Task: estimate the DFT (r2SCAN) result for orthorhombic Sc4GaSbN (Cmcm).
Answer: total spin magnetic moment with spin-orbit coupling 0.79 μB per formula unit

Q: What does r²SCAN shifted to the HSE06 gap give for rhombohedral Na8SnSi6O18 (R-3m)?
A: The refractive index at 589 nm (E ⊥ c) is 1.58 and the n (E ∥ c, λ = 589 nm) is 1.59.

Q: What does r²SCAN+U give for monoclinic Ag2Co2GeO6 (C2/m)?
A: The splitting of the top two valence bands is 0.00 eV.

Q: What does DFT (r2SCAN) give for Zr6In2ON (I4/mmm)?
A: The L* value is 78, the a* coordinate in CIELAB color space is -2, the CIELAB b* is -4 and the C*ab is 5.

Task: estimate the r²SCAN+U result for rhombohedral LiCa3FeO6 (R-3c).
Answer: maximum spin moment within an atomic sphere 2.67 μ_B, mean spin splitting ⟨ΔEs⟩ of the filled bands (topmost 1 eV) 0.015 eV, average spin splitting within 1 eV above the conduction band minimum 0.008 eV and energy difference E_non-AM − EAM between the most stable non-altermagnetic and altermagnetic orders 3.2 meV per magnetic atom

Q: What does r²SCAN+rVV10 give for monoclinic Y6Ge2PTe3 (C2/m)?
A: The daylight transmittance of a 10 nm film is 43 %, the spectral width of the indefinite-permittivity range is 0.00 eV and the ⟨ε2^inter⟩ (800–2500 nm) is 4.0.

Q: What does DFT (r2SCAN) give for cubic NbW3 (Fm-3m)?
A: The cell volume per atom is 16.3 A^3/atom.

Task: estimate the hybrid DFT (HSE06) result for Cs2NaCrO4 (P21).
Answer: computed min. direct gap 2.51 eV